Simulation summary

According to r2SCAN, wz-AlN with a cation-site Sc concentration of 8.33% (cell and ions relaxed to zero stress, single Al44Sc4N48 SQS cell) (remark: the same calculation in r2SCAN+rVV10 missed its lab check) has an optical permittivity perpendicular to c of 4.38 and an optical permittivity along c of 4.58. At the LDA level, antipolar Pbca-HfO2 with 3.12% of the host cations replaced by magnesium and 1.56% of the oxygen sites left vacant to compensate (Hf31MgO63 SQS supercell, one configuration, matched to the polar phase's (001) plane at -1% biaxial strain, own lowest-energy orientation) (remark: not checked against measurements) shows a shortest edge of the pseudocubic cell of 4.925 Å, a middle edge of the pseudocubic cell of 5.037 Å and a longest edge of the pseudocubic cell of 5.122 Å. At the rev-vdW-DF2//r2SCAN+rVV10 level, the reaction OctSH → C8H17S* + H* (by C-H scission; OctSH = 1-octanethiol) on clean molybdenum (110) surface (slab cell with a surface area of 1.54 nm²) (remark: r2SCAN+rVV10 missed its lab check on barriers) shows an activation barrier (from the adsorbed state) of 0.77 eV and a transition-state energy (relative to the separated reactants) of -1.49 eV. At the r2SCAN+rVV10 level, layered hexagonal phase of AlN with zirconium on 18.8% of the cation sites and a compensating cation-vacancy concentration of 6.25% of those sites, constrained to stay flat (cell and ions relaxed to zero stress, single Al36Zr9N48 SQS cell) shows an effective coordination number of Al of 4.4, a mean bond length of Al of 1.949 Å, an effective coordination number of Zr of 4.7, a mean bond length of Zr of 2.095 Å, an effective coordination number of N of 4.1 and a mean bond length of N of 1.975 Å. At the TASK on r2SCAN geometries level, the IDB* inversion domain boundary on (10-10) in SiC [P63mc, no. 186] (image separation of 30 Å) (remark: not checked against measurements; a shift away from the gap comes only from the repetition) shows a calculated band gap narrowing of -0.011 eV, a valence band edge relative to the perfect crystal's of 0.016 eV and a conduction band edge relative to the perfect crystal's of 0.026 eV. According to r2SCAN, an O atom (bonded to 3 Ga; 3.29 Å from the defect) at an O vacancy holding one H (charge -1; as H on metal; the missing O was bonded to 3 Ga; nearest metals Ga at 1.7 Å, Ga at 1.9 Å, Ga at 2.3 Å, Ga at 3.4 Å and Ga at 3.6 Å) in amorphous Ga2O3 (remark: not checked against measurements; a learned potential made the glass; metals trap two of the electrons, and in HSE06 such forms are almost never as stable as charge +1; without the cell's charged background, about 0.2 eV higher per unit of positive charge; with the core hole its sign may differ) has an initial-state O 1s binding-energy shift (relative to its element's mean in the defect-free film) of -0.15 eV and an initial-state O 1s binding-energy shift (relative to the same atom without the defect) of 0.07 eV. According to r2SCAN with semicore states, an In atom (bonded to 6 O at 2.12 to 2.33 Å) in amorphous mixed oxide of indium, gallium and zinc in the atomic proportions 3:1:1 (pristine structure from quench run 1) (remark: such values missed their lab check, which had only other elements; a learned potential made the glass) has a quadrupole coupling C_Q of ¹¹⁵In of 126 MHz. At the HSE06 on r2SCAN geometries level, an O atom (bonded to 4 In; 3.11 Å from the defect) at an O vacancy (charge +2; the missing O was bonded to 3 In; nearest metals In at 2.1 Å, In at 2.1 Å, In at 2.3 Å, In at 3.5 Å and In at 3.6 Å) in amorphous In2O3 (remark: such values missed their lab check; a learned potential made the glass; includes a lasting rearrangement of the glass; the sign means little, as η is near 1) shows a quadrupole coupling C_Q of ¹⁷O of 1.94 MHz. At the HSE06-D3(BJ)//r2SCAN+rVV10 with a CCSD(T) cluster correction level, the reaction H(g) + H* → H2(g) (abstraction by a radical) at a surface Si atom that is rebonded to a step on H-covered Si(001)-2×1 with rebonded SB steps (lateral cell area of 4.73 nm²) (remark: not checked against measurements) shows a reaction energy (from the separated reactants to the separated products) of -1.10 eV, a reaction energy (from the separated reactants to the adsorbed products, before desorption) of -1.13 eV and a desorption energy of the gaseous product of 0.03 eV. At the PBEsol level, rutile-type TiO2 with 1 Hf substituted for Ti per 8 formula units (commensurately strained (110) film on RuO2, P1 structure, indexed on the ideal rutile cell with a ≤ b) (remark: not checked against measurements; functionals disagree on how polar it is; for one orientation of the dopants; the cell is polar, so this may be a frozen ferroelectric's response; undoped rutile TiO2 comes out much too soft; includes local shifts around the defects) shows an ionic polarization from formal charges of 9.7 μC/cm². At the rev-vdW-DF2 level, the surface reaction CH3NC(CH3)NC_ads → CH2NC(CH3)NC_ads + H_ads on single-crystal Ru(10-15) shows a C-H distance in the transition state (breaking bond) of 1.48 Å, a magnitude of the transition state's imaginary frequency (rigid slab) of 904 cm-1, a net Bader charge on the adsorbate in the transition state of -0.95 e and a zero-point correction to the forward barrier of -0.18 eV. According to rev-vdW-DF2, WOI3 on the (110) surface of tungsten (remark: this method missed its lab check on binding energies; some starts fell apart, so it may be short-lived) has a harmonic free energy of adsorption at 10 Pa (200 °C) of -4.66 eV, a harmonic free energy of adsorption at 10 Pa (300 °C) of -4.35 eV and a harmonic free energy of adsorption at 10 Pa (400 °C) of -4.03 eV. According to r2SCAN on r2SCAN+rVV10 geometries, a free-standing (100) film of 8 cation layers cut from anatase (I41/amd) TiO2 (2×1 cell, with 4 HF taken up on each face per 72 Å² cell) (remark: not checked against measurements; these methods wrongly put other TiO2 phases below rutile) has an energy relative to the bulk rutile (P42/mnm) phase and free HF at 0 K of -175.6 meV per cation and an energy of the crystal that it was cut from relative to the bulk rutile (P42/mnm) phase of -42.5 meV per cation. At the r2SCAN+rVV10 level, H-covered Ge(100) at 1.6 H atoms/nm², starting from the clean p(2×2) buckled-dimer surface (A = 1.28 nm² per surface cell) shows a mean Bader charge (added H bonded to 1 Ge) of -0.31 e and a mean H-Ge bond length (added H bonded to 1 Ge) of 1.539 Å. According to harmonic transition-state theory on optB88-vdW//rev-vdW-DF2, cleavage of fluorine from surface-bound Al(C2H5)2F, with Al(C2H5)2 and F both staying adsorbed, on Al3Ta(110) terminated by aluminum (remark: the same calculation in rev-vdW-DF2 missed its lab check on barriers) has a log10 of the forward rate constant in s⁻¹ (200 °C) of 5.7, a log10 of the forward rate constant in s⁻¹ (300 °C) of 7.0, a log10 of the forward rate constant in s⁻¹ (400 °C) of 7.9, a log10 of the backward rate constant in s⁻¹ (300 °C, per site at unit coverages) of 11.5 and a log10 of the reaction probability per collision from the gas (300 °C) of 0.0. At the transition-state theory on ωB97M-V//r2SCAN+rVV10 level, HfCl4 adsorbed on a full inhibitor layer of butyltrihydroxysilane (bound by Si(nBu)(OH)3 + NH2* → SiC4H11O3* + NH3; 3.4 per nm²), less one molecule per cell, on a-Si3N4 with 4.3 NH2/nm² and 4.3 NH/nm² (cell footprint 1.16 nm², gas pressure set to 10 Pa) (remark: not checked against measurements; one patch of a glass that a learned potential made; the reference layer relaxed to a lower form; the slab has a lower form; with estimated vibrations) shows a log10 of the equilibrium fractional coverage by the intact molecule, ignoring reactions (250 °C) of 0.0. At the PBEsol level, the band of the O-H stretch of hydrogen-bonded OH bonded to Si (the higher in wavenumber of 2 such; one mode per cell) at the reacting site before the step O-H* + SiH3(NiPr2) → O-SiH3* + HNiPr2 on a-SiO2 (4.1 OH/nm²) (A_cell = 1.5 nm²) (remark: such values missed their lab check in r2SCAN+rVV10; one small patch, and a learned potential made the glass) shows a harmonic wavenumber of 3331 cm-1. According to PBEsol on r2SCAN geometries, the model's 23 N atoms bonded to five Ti in the electrode in a stack of TiN(001)–amorphous ZrO2–TiN(001) junction with O added at an areal density of 5.2 nm⁻² (remark: atoms' shifts narrowly missed their lab check; one small model of the interface) has a mean initial-state N 1s binding-energy shift (relative to the mean line inside the electrode) of -0.74 eV, a lowest initial-state N 1s binding-energy shift (relative to the mean line inside the electrode) of -0.88 eV and a highest initial-state N 1s binding-energy shift (relative to the mean line inside the electrode) of -0.39 eV. At the r2SCAN-D4//ωB97X-D3(BJ) level, electron-impact dissociative attachment of VO2(OH) gas forming VO(OH) and O⁻ (remark: not checked against measurements) shows a thermochemical threshold energy at 0 K of 4.80 eV. At the HSE06 (relaxed in HSE06) level, interstitial hydrogen in amorphous gallium zinc oxide (Ga:Zn = 5:1) (remark: a learned potential made the glass; not checked against measurements; some of its traps are shallow in r2SCAN, and may ionise in a larger cell) shows a standard deviation over sites of the energy as a hydroxyl beside two trapped electrons less that as a hydride (charge -1) of 0.32 eV. At the r2SCAN + SOC level, Li2RhGa [F-43m, no. 216] (remark: not checked against measurements) shows an electron-phonon coupling constant λ of 0.316, a transport electron-phonon coupling constant λ_tr of 0.336 and a logarithmic average phonon energy ω_log of 16.7 meV. According to RPBE + transition-state theory with r2SCAN vibrations, the Si vacancy (VSi) in HfSi [Pnma, no. 62] (remark: the same calculation in r2SCAN missed its lab check on diffusion in compounds) has a log10 of the defect's own diffusion coefficient in cm²/s at 300 °C (along b) of -9.9. At the r2SCAN+rVV10 level, an O atom (bonded to Mo, and to 2 Cu of the surface) of intact adsorbed MoO2Cl2 on bare Cu(111) (coverage 1.14 per nm²) (remark: partly dissociated, with a bond stretched by over 18%; at best metastable, as a reacted form is lower) shows a bond length O-Mo of 1.78 Å, a shortest bond length O-Cu (to the surface) of 2.09 Å, a longest bond length O-Cu (to the surface) of 2.23 Å and a height above the adsorbate-free surface's top heavy atom of 1.8 Å. At the HSE06 level, the In vacancy (VIn) in InGaZnO4 [P2/m, no. 10] (Ga and Zn ordered in rows, charge 0, spin 1/2, on the In site with 6 O at a mean 2.19 Å, about C1 symmetry, nucleus: Ga with 4 O at 1.80 to 1.97 Å, 2.31 Å from the atom with the most spin) (remark: the state is in doubt; the isotropic part lacks core polarization) shows an isotropic ⁶⁹Ga hyperfine coupling a of -14.0 MHz and an axial ⁶⁹Ga hyperfine coupling b (A∥ = a + 2b) of 0.69 MHz. According to r2SCAN+rVV10//rev-vdW-DF2, C2H6 adsorbed on Ti5Si3(0001) exposing both Si and Ti atoms (remark: the same calculation in rev-vdW-DF2 missed its lab check; run without spin, with rev-vdW-DF2's change with spin added; the program warned about an electronic state) has an adsorption energy (negative if bound) of -0.42 eV and a formation energy (against CH4(g) and H2(g)) of 0.38 eV. At the RPBE + Boltzmann transport level, CrB-type YSi (remark: the same calculation in r2SCAN missed its lab check) shows a phonon-limited resistivity at 673 K (along a) of 180 μΩ cm, a phonon-limited resistivity at 673 K (along b) of 95.6 μΩ cm, a phonon-limited resistivity at 673 K (along c) of 29.5 μΩ cm and a phonon-limited resistivity at 673 K (averaged over directions) of 60.2 μΩ cm. According to r2SCAN+rVV10, polar orthorhombic (Pca21) HfO2 with Sr on 3.12% of the cation sites and compensating vacancies on 1.56% of the O sites (Hf31SrO63 SQS supercell, one configuration, matched to the polar phase's (001) plane at -1% biaxial strain, own lowest-energy orientation) (remark: not checked against measurements) has a shortest edge of the pseudocubic cell of 4.972 Å, a middle edge of the pseudocubic cell of 5.100 Å and a longest edge of the pseudocubic cell of 5.191 Å. At the unimolecular rate theory on CCSD(T)//PBE0-D3(BJ) level, gaseous Al(CH3CH(CH2)CH3)I2 (10 Pa mixed with 100 Pa of N2) (remark: the same calculation in ωB97M-V missed its lab check on main-group rates) shows a log10 of the total one-step unimolecular decomposition rate in s⁻¹ (100 °C) of -4.2, a log10 of the total one-step unimolecular decomposition rate in s⁻¹ (200 °C) of -0.7, a log10 of the total one-step unimolecular decomposition rate in s⁻¹ (300 °C) of 1.6, a log10 of the total one-step unimolecular decomposition rate in s⁻¹ (400 °C) of 3.3 and a temperature at which the total one-step unimolecular decomposition rate reaches 0.01 s⁻¹ of 155 °C. According to r2SCAN with semicore states, an In atom (bonded to 6 O at 2.10 to 2.41 Å) in amorphous In-Ga-Zn oxide (In:Ga:Zn = 2:2:1) (defect-free, quenched sample 8) (remark: such values missed their lab check, which had only other elements; a learned potential made the glass; the sign means little, as η is near 1) has a quadrupole coupling C_Q of ¹¹⁵In of 154 MHz. At the LDA level, perovskite-phase SrTiO3 with La occupying 1 of the Sr sites and Al occupying 1 of the Ti sites in 4 formula units (lowest arrangement found, (111) film at 0% biaxial strain, space group P1, pseudocubic axes a ≤ b ≤ c) (remark: the same calculation in r2SCAN+rVV10 missed its lab check; functionals disagree on how polar it is; for one orientation of the dopants; the cell is polar, so this may be a frozen ferroelectric's response; r2SCAN+rVV10 missed a lab check of how strain shifts anatase's soft mode; omits the quantum motion that keeps real SrTiO3 non-polar) shows a soft-mode frequency along a of 94 cm-1, a soft-mode frequency along b of 40 cm-1, a soft-mode frequency along c of 175 cm-1, a soft-mode share of the ionic permittivity along a of 0.18, a soft-mode share of the ionic permittivity along b of 0.16 and a soft-mode share of the ionic permittivity along c of 0.43. According to DLPNO-CCSD(T)/CBS//B3LYP-D4 plus ωB97M-V/SMD solvation, Ge–H bond scission in GeF3-H by F⁻(aq) (explicit solvation by 3 further H2O, 1 mol dm⁻³ etchant, associative mechanism as an alternative to the lowest route found) (remark: this method missed its lab check; rough, as a constrained structure stands in for a saddle; ωB97M-V's barriers for Ge and SiGe are far above those from measured etch rates) has a Gibbs energy barrier at 25 °C (largest rise from the reactants or any minimum reached first) of 104.7 kJ/mol. According to scalar-relativistic Hartree-Fock, an isolated pair of neutral Li and Re atoms (lowest electronic state found, spin-unrestricted) (remark: unlike r2SCAN's) has a net number of unpaired spins (0.9 Å apart) of 2, a net number of unpaired spins (1 Å apart) of 2, a net number of unpaired spins (1.4 Å apart) of 4, a net number of unpaired spins (1.5 Å apart) of 4 and a net number of unpaired spins (2.2 Å apart) of 6.